Calculated properties

We ran r²SCAN+rVV10 on the (11-20) surface of LaNiGe (P63/mmc) (8.2 Å film) and found that its average DOS within approximately ±0.2 eV of the Fermi level is 1.096 states/eV per atom.

We ran MS-PBEl on a tetragonal NaH₃ZnO₃(110) slab (P4₂bc) (7.6 Å thick layer) and found that its ionization potential is 6.18 eV.